Simulation summary

the reaction Al(N(CH3)2)2* → Al(N(CH3)2)* + N(CH3)2* on Al-terminated NiAl(100) was studied in rev-vdW-DF2, where its Al-N distance in the transition state (breaking bond) equals 2.85 Å, its magnitude of the transition state's imaginary frequency (rigid slab) equals 155 cm-1, its net Bader charge on the adsorbate in the transition state equals -1.27 e and its zero-point correction to the forward barrier equals -0.08 eV.